Compound & Space group & Case & Functional & Remark & Result \\
\hline
amorphous InGaZnO$_{4}$ generated with a cooling rate of 270 K/ps & - & O atom (neighbours Ga at 1.88 Å (which has 4 O), Ga at 1.92 Å (4 O), In at 2.23 Å (4 O); 2.97 Å from the defect) at an O vacancy holding one H (charge 0; as H on metal; the missing O was bonded to 1 In and 2 Ga; nearest metals Ga at 1.7 Å, Ga at 1.7 Å, Zn at 2.9 Å, In at 3.4 Å and Zn at 3.5 Å) & LAK on r2SCAN geometries & not checked against measurements; a learned potential made the glass; this form is never the stable one in HSE06 & isotropic ¹⁷O hyperfine coupling -58.2 MHz; principal ¹⁷O hyperfine value (smallest in size) -48.2 MHz; principal ¹⁷O hyperfine value (middle in size) -48.3 MHz; principal ¹⁷O hyperfine value (largest in size) -78.3 MHz \\
interstitial O near the interface of amorphous HfO2 on amorphous InGa3Zn2O8 & - & 1.1 Å into the amorphous InGa3Zn2O8 from interface 1, bonded to 1 Hf + 1 O at charge +2, bonded to 1 Ga + 1 Hf + 1 In at charge -2, Fermi level at the VBM of amorphous InGa3Zn2O8, against O2 molecules & HSE06 hybrid DFT & one site in one model; includes a wider rearrangement of the stack; not converged with the cell's size; not checked against measurements & formation energy (charge -1) 3.22 eV; formation energy (charge -2) 4.37 eV \\
bare (0001)-oriented slab of hexagonal La$_{2}$O$_{3}$ & - & surface O atom (bonded to 3 La, and to N of the adsorbate; 0.6 Å above the adsorbate-free surface's top heavy atom) beside reacted NF3 (split into NO (with O from the slab, on La and O) and 3 × F (on La)), adsorption density 0.83 nm⁻² & PBEsol ΔSCF on r2SCAN+rVV10 geometries & its lab check passed, but had no case like this; other products may be lower; a little less sure, as it converged slowly & core-level O 1s binding energy (from the vacuum level of the adsorbate-free surface, calibrated to one measured line) 536.89 eV \\
a shorted capacitor of polar (Pca21) Hf0.5Zr0.5O2 (001) between Ru(0001) electrodes & - & 8 cation planes thick, ordered alloy, hcp Ru strained to fit the film, abrupt single-domain model, polarization counted from cubic fluorite, polarized from bottom to top, with one O moved from the film's outermost layer into the electrode at the top interface, one per 79 Å², neutral cell, planes counted from the interface that the polarization points away from & r2SCAN+rVV10 & not checked against measurements; the electrode is strained by up to 5.9% & defect-induced band shift relative to the Fermi level in cation plane 7 -0.11 eV; defect-induced band shift relative to the Fermi level in cation plane 8 -0.10 eV \\
B1 magnesium oxide & - & Os replacing Mg, charge -1, spin 1/2, about D4h symmetry, nucleus: O with 5 Mg at 1.90 to 2.07 Å and 1 Os at 2.43 Å, 2.43 Å from the atom with the most spin, mean of 2 alike & DD-PBE0 on HSE06 geometries & - & isotropic ¹⁷O hyperfine coupling a -142 MHz; axial ¹⁷O hyperfine coupling b (A∥ = a + 2b) -16.3 MHz; quadrupole coupling eQVzz/h of ¹⁷O -0.23 MHz; net spin on the atom (in its Voronoi cell) 0.116 electrons \\
HfZrO$_{4}$ (HZO) & Pc & defect pair of W replacing Hf and a vacant O site, polar orthorhombic phase, Hf and Zr in alternate (001) planes, charge -1, spin 1/2, on the O site with 1 Hf and 2 Zr at a mean 2.11 Å, about C1 symmetry, nucleus: Zr with 6 O at 2.15 to 2.40 Å and 1 W at 2.81 Å, 2.81 Å from the atom with the most spin & r2SCAN on HSE06 geometries & not checked against measurements; this charge is never the stable one; the ground state is unsure & quadrupole coupling eQVzz/h of ⁹¹Zr -49.1 MHz \\
V_Al near the interfaces of SiO$_{2}$ on polar-terminated Al$_{0.25}$Ga$_{0.75}$N & - & IF 1, metal-face (0001) Al$_{0.25}$Ga$_{0.75}$N against SiO$_{2}$, depth 5.9 Å in Al$_{0.25}$Ga$_{0.75}$N, NN: 4 N & HSE06 hybrid DFT & one site in one model; this method missed its lab check & isotropic N-14 hyperfine coupling of the atom with the most spin (charge state -2) 34.2 MHz \\
MoO$_{2}$Cl$_{2}$* → MoOCl$_{2}$* + O* on Mo(321) already carrying 12.6 × 10¹⁴ NH/cm² & - & lateral cell area: 1.11 nm² & rev-vdW-DF2 & this method missed its lab check on clean surfaces' barriers; the barrier may be far too high, as the path may not begin at the reactant's lowest pose; the layer rearranges into a higher form than its reference, and a lower one may exist; the barrier may be far too high, as the top wasn't joined to the reactant; no saddle, as the path falls straight to the products & energy of the proposed path's top relative to the gas-phase reactant -2.78 eV \\